Computed values

| Compound | Symmetry | Functional | Result |
|---|---|---|---|
| Na5AgP2 | P63/mmc | r²SCAN | in-plane (ab) electron effective mass 0.56 mₑ; me* along c 0.34 mₑ |
| O'3-NaNiO2 | C2/m | r2SCAN+U | energy separation to the next valence band of the same spin 0.87 eV |
| Sr3Sb | Pnma | r2SCAN+rVV10 | net spin magnetic moment including spin–orbit interaction 0.99 μB per formula unit |
| Mg2Zr3TaN6 | C2/m | r²SCAN | E_form -1.6 eV atom⁻¹ |
| K2PuO2F4 | C2/m | r²SCAN | me* 44.00 mₑ |
| Cs2Mn3S4 | Ibam, #72 | r2SCAN+rVV10 | distance between the nearest manganese and sulfur atoms 2.39 angstrom; distance between the nearest cesium and sulfur atoms 3.55 angstrom |
| PbMnI4 | C2/m | r2SCAN+U+rVV10 | hole effective mass at 12° from the c axis 0.48 mₑ; hole effective mass along the b axis 1.3 mₑ; hole effective mass at 12° from the normal to the bc plane 1.5 mₑ |
| CaSe2O5 | Pbca, #61 | r²SCAN | effective mass of holes in the a direction 2.3 mₑ; c-axis hole effective mass 2.7 mₑ; hole effective mass along the b axis 28 mₑ |